Calculated properties

formula	system	functional	remark	result
a-SiO2 with 2.1 OSiMe3/nm² and 2.1 OH/nm²	etch step (*O)3Si(OH) + HF(g) + H2O(g) → (*O)3SiF + H2O(g) + H2O(g) (HF replacing OH, with H2O as the proton's relay), initial d(Si-O) = 1.60, 1.61, 1.62, 1.65 Å at the reacting Si, 1.62 Å bond broken, cell area 1.45 nm²	transition-state theory on r2SCAN+rVV10	this method missed its lab check on barriers; one patch of a glass that a learned potential made; one site of one small amorphous model; the products lie above the transition state	log10 of the elementary-step rate constant in s⁻¹ from the adsorbed state at T = 25 °C -0.5; log10 of the elementary-step rate constant in s⁻¹ from the adsorbed state at T = 250 °C 4.5; log10 of the elementary-step rate constant in s⁻¹ from the adsorbed state at T = 600 °C 7.1
β-phase Si3N4(0001) at coverages of 6.0 NH2 nm⁻² and 6.0 NH nm⁻²	reaction N-AlMe(OiPr)* + N2H4 → N-Al(OiPr)(NHNH2)* + CH4 (co-reactant's ligand exchange; following N-H* + AlMe2(OiPr) → N-AlMe(OiPr)* + CH4; the grafted Al is bonded to one N and two NH2 of the surface), periodic cell with a 1.50 nm² cross section	transition-state theory on HSE06-D3(BJ)//r2SCAN+rVV10	r2SCAN+rVV10 missed its lab check on barriers; a lower path may exist; this method's largest rise lies between other states	log10 surface reaction rate constant (s⁻¹, from the adsorbed state, 100 °C) -2.3; log10 surface reaction rate constant (s⁻¹, from the adsorbed state, 200 °C) 1.0; log10 surface reaction rate constant (s⁻¹, from the adsorbed state, 300 °C) 3.2; log10 surface reaction rate constant (s⁻¹, from the adsorbed state, 400 °C) 4.7